transition-state theory on optB88-vdW//r²SCAN+rVV10 gives the reaction O-[C5H13O2Si]* + HfCp(NMe2)3 → O-Hf(C5H5)(NMe2)2* + [C5H13O2Si]NMe2 (HfCp(NMe2)3 = (cyclopentadienyl)tris(dimethylamido)hafnium) at a full inhibitor layer of trimethoxy(propyl)silane (bound by Si(nPr)(OMe)3 + H* → SiC5H13O2* + CH4O; 2.8 per nm²), less one molecule per cell, on amorphous SiO2 with 4.1 OH/nm² (1.45 nm² cell, gas at 10 Pa) (remark: not checked against measurements; an unconfirmed saddle; one patch of a glass that a learned potential made; the slab has a lower form; with estimated vibrations) a log k (base 10, k in s⁻¹) for the surface reaction from the adsorbed state at 250 °C of -16.0.